Simulation summary

Task: estimate the r²SCAN+rVV10 result for cubic Au(111) deposited on monoclinic Mg3P2O8(011) (remark: this method failed a lab check: work of separation).
Answer: work of separation W_sep 0.382 J m⁻²

Task: estimate the r²SCAN+rVV10 result for P-3m1 CaI2(0001) on R3m InSe(0001), fit 2.
Answer: work of separation W_sep 0.159 J m⁻², minimum atom–atom distance between film and substrate 3.76 angstrom and interface dipole Δ -0.151 eV

Q: What does r²SCAN+rVV10 give for tetragonal V3S(110) deposited on cubic LaSe(100)?
A: The work of separation W_sep is 1.84 J m⁻², the minimum atom–atom distance between film and substrate is 2.49 angstrom and the contact potential difference is 1.17 eV.

Task: estimate the r²SCAN+rVV10 result for W(110) (Im-3m) deposited on hexagonal LaCu2(0001).
Answer: work of separation W_sep 3.97 J m⁻², minimum atom–atom distance between film and substrate 2.49 angstrom and contact potential difference 0.785 eV